Σ9(221)[1-10] STGB in CsCl-type NiAl with Mn substituted for Ni, 1.35 solute atoms per nm² by GGA-PBEsol (remark: a lower structure may exist) → magnetic moment of the Mn solute 2.52 μB
Mn-decorated (21-31) twin boundary of hcp-Ru, substituting for Ru, 3.21 solute atoms per nm² by LDA → magnetic moment of the Mn solute 1.77 μB